{"formula": "Sn3PbO8", "sg": "Pm", "xc": "SCAN", "remark": "doubtful: it includes the strain energy of another functional's geometry", "E_mix (ref. PbO2 and SnO2, both Pnma) [meV per atom]": 12.65}
{"formula": "LaBiO4", "sg": "C2/c", "case": "(001) surface, 10.3 Å film", "xc": "LDA", "ionization potential [eV]": 5.95}
{"formula": "Sc8P3S4", "sg": "C2/m", "case": "neutral S-site vacancy (site 3 of 3), 30-site supercell, all Δμ = 0 relative to the elemental phases", "xc": "HSE06", "remark": "doubtful: it includes the strain energy of another functional's geometry", "defect formation energy [eV]": 4.47}
{"formula": "W4Ni3", "sg": "Cm", "case": "(010) facet, t_film = 6.6 Å", "xc": "HSE06", "remark": "doubtful: the cell's symmetry or starting geometry may have kept it from a lower structure", "near-Fermi-level density of states (DOS, window half-width ≈ 0.2 eV) [states/eV per atom]": 0.609}
{"formula": "LaInOSe2", "sg": "Aem2", "case": "(110) facet, t_film = 7.9 Å", "xc": "HSE06", "mean NN distance [Å]": 2.419, "film thickness t from the outermost nuclear positions [Å]": 7.515, "minimum nearest-neighbour distance [Å]": 2.168}
{"formula": "Co2Al5", "sg": "P63/mmc", "case": "Zn substituting for Co (6-fold site), 1 in 8", "xc": "r2SCAN-L", "remark": "doubtful: it includes the strain energy of another functional's geometry", "ΔE_sub [eV]": 2.62}
{"formula": "ζ′-Au5Sn", "case": "Be-on-Sn substitution, 1 out of 4", "xc": "HSE06", "remark": "doubtful: it includes the strain energy of another functional's geometry", "ΔE_sub [eV]": 0.64}
{"formula": "AsP3", "sg": "R3", "xc": "HSE06", "calculated maximum gap around the Fermi energy [eV]": 1.802, "calculated ε(lowest unoccupied) − ε(highest occupied) [eV]": 1.802}
{"formula": "Ni6InSn", "sg": "P-6m2", "case": "neutral C interstitial, 24-site supercell, all Δμ = 0 relative to the elemental phases", "xc": "vdW-DF2", "remark": "doubtful: it includes the strain energy of another functional's geometry", "defect formation energy [eV]": 1.33}
{"formula": "CrCo7", "sg": "Fm-3m", "case": "neutral Cr-on-Co antisite (next to 10 Co and 2 Cr), 32-atom cell", "xc": "PBEsol", "remark": "doubtful", "near-Fermi-level density of states (DOS, window half-width ≈ 0.4 eV) [states/eV per atom]": 1.401, "electron spin polarization in an energy window around EF [%]": -27.00, "total spin moment per cell [μB]": 26.08, "max. atomic spin moment ms [μB]": 1.568}
{"formula": "CaLaSi2", "sg": "Cmcm", "xc": "r2SCAN", "calculated Eg [eV]": 0.00}
{"formula": "CrNi7", "sg": "Fm-3m", "case": "neutral Ni-site vacancy (next to 2 Cr and 10 Ni), 32-site supercell, μ_Ni at the Ni-rich limit", "xc": "BEEF-vdW", "remark": "doubtful: it includes the strain energy of another functional's geometry", "defect formation energy [eV]": 1.30}
{"formula": "Mg2ScSn3", "sg": "Cmmm", "case": "(010) surface, 14.3 Å film", "xc": "PBEsol", "electron work function [eV]": 3.83}
{"formula": "In5P3As2", "sg": "C2/m", "case": "Ge-on-P substitution (site 2 of 2), 1 out of 9", "xc": "r2SCAN-L", "remark": "doubtful: it includes the strain energy of another functional's geometry", "ΔE_sub [eV]": 0.80}
{"formula": "PbO2", "case": "(010) film, about 15 Å thick, with S for the outermost O", "xc": "PBEsol", "near-Fermi-level density of states (DOS, window half-width ≈ 0.2 eV) [states/eV per atom]": 0.125}
{"formula": "Mg2SeTe", "sg": "R3m", "xc": "r2SCAN", "unit-cell parameter a [Å]": 4.384, "unit-cell edge length c [Å]": 21.55}
{"formula": "Rh3In", "sg": "Pmmn", "case": "(100) surface, 9.0 Å film", "xc": "optB88-vdW", "remark": "doubtful: it includes the strain energy of another functional's geometry", "surface energy [J m-2]": 1.59}
{"formula": "GaAlSe3", "case": "two-dimensional (2D) nanosheet", "xc": "HSE06", "ionization potential [eV]": 6.83}
{"formula": "TaMn", "sg": "Pm-3m", "xc": "r2SCAN+SOC", "near-Fermi-level density of states (DOS, window half-width ≈ 0.2 eV) [states/eV per atom]": 0.225}
{"formula": "Ag3Cu2", "sg": "I4/mmm", "case": "Au-on-Cu substitution, 1 out of 10", "xc": "r2SCAN", "ΔE_sub [eV]": -0.32}
{"formula": "Rh2ZnGe", "sg": "P4/mmm", "case": "(110) facet, t_film = 4.2 Å", "xc": "PBEsol+DMFT", "long-time d-shell moment in the paramagnet (maximum over sites) [μB]": 0.052, "largest instantaneous d-shell magnetic moment [μB]": 1.130, "quasiparticle mass renormalisation": 1.125}
{"formula": "Sc2PbZrO6", "sg": "R3", "case": "neutral Zr-on-Sc antisite (site 1 of 2), 70-atom cell, from the pure elements", "xc": "r2SCAN", "defect formation energy [eV]": 1.55}
{"formula": "YInBi2", "case": "(110)-oriented slab, ~9 Å thick, outermost Y replaced by Lu", "xc": "PBEsol", "electron work function [eV]": 3.92}
{"formula": "HfTiNi8", "sg": "P4/m", "xc": "r2SCAN+rVV10", "atomic volume [Å³ per atom]": 11.7}